Calculated properties

With PBEsol on rescaled r2SCAN geometries, we obtain for the bound H–vacancy pair, with the vacancy on the C site, in cubic tantalum carbide (Fm-3m) (remark: not checked against measurements) a log₁₀(N_vac/N_host) for a trapped H fraction of 0.5 at T = 100 °C of -30.9, a log₁₀(N_vac/N_host) for a trapped H fraction of 0.5 at T = 400 °C of -17.2 and a log₁₀(N_vac/N_host) for a trapped H fraction of 0.5 at T = 800 °C of -10.9.

With RPBE on rescaled r2SCAN geometries, we obtain for the bound H–vacancy pair, with the vacancy on the Ta site, in hexagonal tantalum nitride (P-6m2) (remark: not checked against measurements) a log₁₀(N_vac/N_host) for a trapped H fraction of 0.5 at T = 100 °C of -18.0, a log₁₀(N_vac/N_host) for a trapped H fraction of 0.5 at T = 400 °C of -10.3 and a log₁₀(N_vac/N_host) for a trapped H fraction of 0.5 at T = 800 °C of -6.8.

Calculations on vacancy-trapped hydrogen in cubic vanadium (Im-3m) with r2SCAN+rVV10 on rescaled r2SCAN geometries (remark: not checked against measurements; run without spin, though r2SCAN would give the crystal moments) yield a log₁₀(N_vac/N_host) for a trapped H fraction of 0.5 at T = 100 °C of -5.5, a log₁₀(N_vac/N_host) for a trapped H fraction of 0.5 at T = 400 °C of -3.2 and a log₁₀(N_vac/N_host) for a trapped H fraction of 0.5 at T = 800 °C of -2.1.

Calculations on the bound H–vacancy pair, with the vacancy on the N site, in tetragonal AlTiN2 (I41/amd) with RPBE on rescaled r2SCAN geometries (remark: not checked against measurements) yield a log₁₀(N_vac/N_host) for a trapped H fraction of 0.5 at T = 100 °C of -33.3, a log₁₀(N_vac/N_host) for a trapped H fraction of 0.5 at T = 400 °C of -18.4 and a log₁₀(N_vac/N_host) for a trapped H fraction of 0.5 at T = 800 °C of -11.5.

With RPBE on rescaled r2SCAN geometries, we obtain for the bound H–vacancy pair, with the vacancy on the Ti site, in tetragonal Ti2CN (I41/amd) (remark: not checked against measurements) a log₁₀(N_vac/N_host) for a trapped H fraction of 0.5 at T = 100 °C of -25.1, a log₁₀(N_vac/N_host) for a trapped H fraction of 0.5 at T = 400 °C of -14.0 and a log₁₀(N_vac/N_host) for a trapped H fraction of 0.5 at T = 800 °C of -8.9.

Calculations on the bound H–vacancy pair, with the vacancy on the Ni site, in orthorhombic nickel monosilicide (Pnma) with PBEsol on rescaled r2SCAN geometries (remark: not checked against measurements) yield a log₁₀(N_vac/N_host) for a trapped H fraction of 0.5 at T = 100 °C of -4.4, a log₁₀(N_vac/N_host) for a trapped H fraction of 0.5 at T = 400 °C of -2.7 and a log₁₀(N_vac/N_host) for a trapped H fraction of 0.5 at T = 800 °C of -1.9.

Calculations on H trapped at a vacancy of Nb in NbN (P-6m2) with r2SCAN+rVV10 on rescaled r2SCAN geometries (remark: not checked against measurements) yield a log₁₀(N_vac/N_host) for a trapped H fraction of 0.5 at T = 100 °C of -10.5, a log₁₀(N_vac/N_host) for a trapped H fraction of 0.5 at T = 400 °C of -6.1 and a log₁₀(N_vac/N_host) for a trapped H fraction of 0.5 at T = 800 °C of -4.1.

With PBEsol on rescaled r2SCAN geometries, we obtain for vacancy-trapped hydrogen in cubic iridium (Fm-3m) (remark: not checked against measurements) a log₁₀(N_vac/N_host) for a trapped H fraction of 0.5 at T = 100 °C of -12.3, a log₁₀(N_vac/N_host) for a trapped H fraction of 0.5 at T = 400 °C of -6.9 and a log₁₀(N_vac/N_host) for a trapped H fraction of 0.5 at T = 800 °C of -4.4.